Computed values

## disodium cyanamide [C2/m], biaxially strained by +2% in the (001) plane
TASK results
m$_h$* (harmonic average over directions): 2.720 m_0

## WZrSTe$_3$ [P3m1]
rVV10 results
atomic volume: 26.5 Å3/atom

## BaSr2RhO5 [Immm]
HSE06 results
remark: doubtful: it includes the strain energy of another functional's geometry
formation enthalpy: -2.20 eV atom⁻¹

## Hf$_2$FeSi [I$\bar{4}$m2]
MACE-MPA-0 (machine-learned potential) results
atomic volume: 16.7 Å3/atom

## Ni$_6$SiC$_2$F$_6$ [P$\bar{3}$1m]
LDA results
remark: doubtful: the gap is so narrow that the bands may be crossed or inverted
calculated direct band gap: 0.101 eV

## Sc$_2$TeN [P4/mmm]
r2SCAN results
formation enthalpy: -0.76 eV atom⁻¹

## Cr$_3$Pd [Pm$\bar{3}$n]
r2SCAN results
atomic volume: 12.3 Å3/atom

## Ti$_2$SiGeO$_8$ [I$\bar{4}$m2], same cell size and shape as Zr$_2$SiGeO$_8$
r2SCAN results
m$_h$* (harmonic average over directions): 2.667 m_0
50th-percentile optical transition energy: 5.216 eV

## KNaPuCl$_6$ [Cm], biaxially strained by +1% in the (001) plane
MACE-MPA-0 (machine-learned potential) results
atomic volume: 34.3 Å3/atom

## Hf$_2$FeMg [P4/mmm]
PET-OMat-S (machine-learned potential) results
elastic modulus C$_{11}$: 160.8 GPa
elastic modulus C$_{12}$: 36.11 GPa
elastic modulus C$_{13}$: 59.59 GPa
elastic modulus C$_{33}$: 91.47 GPa
elastic modulus C$_{44}$: 33.52 GPa

## MgCrO$_3$ [Cmcm]
HSE06 results
magnetic moment per atom: 0.40 μ_B/atom

## MnPd4Ni [P-1]
MACE-MPA-0 (machine-learned potential) results
incompressibility: 148 GPa